{"compound": "Zr2SiGeO8", "space_group": "I-4m2", "method": "r²SCAN", "formation energy [eV per atom]": -3.1}